Calculated properties

With r2SCAN+U, we obtain for Ca2O8W3 in #8 a K_0 of 147 GPa.
With r2SCAN, we obtain for the (211) face of defect pyrochlore NbO3Tl (remark: perhaps lowered by a distortion) a γ_surf of 0.9 J m-2.
With r2SCAN, we obtain for Sc3Zr4Tc16Zn in P3m1 (spin-orbit: if heavy) an electron-phonon-coupling-weighted log-average phonon energy of 15.0 meV, an intrinsic London penetration depth from r²SCAN, with any correction for spin-orbit coupling of 95 nm, a clean-limit coherence length (r2SCAN, with any SOC correction) of 7 nm, a relative spread of the superconducting gap over the Fermi surface (r2SCAN, with any SOC correction) of 25 % and an electron–phonon coupling constant times mean square phonon energy (r2SCAN, including any spin–orbit correction) of 419 meV².
With LDA, we obtain for the (001) face of Be2CaPt2 in #139 a γ_surf of 1.3 J m-2.
Calculations on Ag4BaCa in #191 with r2SCAN yield a transport spin polarization (negative if minority spins dominate) of 0.00 %, a smallest unscreened plasma frequency for any polarisation direction of 3.05 eV, a maximum plasma frequency over all directions of 4.64 eV, a resistivity × mean free path (ρλ) of 22.1 10⁻¹⁶ Ω m², a ρ × λ (best axis) of 18.3 10⁻¹⁶ Ω m² and a (ρλ)_max (worst axis) of 37.6 10⁻¹⁶ Ω m².
With r2SCAN with the gap of HSE06, with independent particles, we obtain for Be3MgTe8Zn4 in #1 a maximum refractive index over all polarization directions at a wavelength of 633 nm of 2.79.
Calculations on InSnBi in R3m with linear response in r2SCAN yield an electron-phonon coupling constant λ of 1.76.
Calculations on Ni2Si2Th in #129 with r2SCAN yield a net magnetic moment μ of 0.0 μ_B/atom.